Calculated properties

| crystal | symmetry | case | theory | remark | highest-frequency Γ mode without LO–TO splitting [cm⁻¹] |
|---|---|---|---|---|---|
| tetragonal CdHfN<sub>2</sub> | I-42d | on the lattice of ZnHfN2 | PBEsol | without LO-TO splitting | 844 |
| rhombohedral ordered In<sub>0.5</sub>Al<sub>2.5</sub>N<sub>2</sub>P | R3 | - | PET-OMat-S (machine-learned potential) | without LO-TO splitting | 790 |
| tetragonal KO<sub>4</sub>Rb<sub>2</sub>V | I-42m | at 2.5 GPa | PBEsol | without LO-TO splitting | 825 |
| tetragonal AlBCu<sub>2</sub>Se<sub>4</sub> | I-4 | -3% uniaxial strain along [001] | PBEsol | without LO-TO splitting | 551 |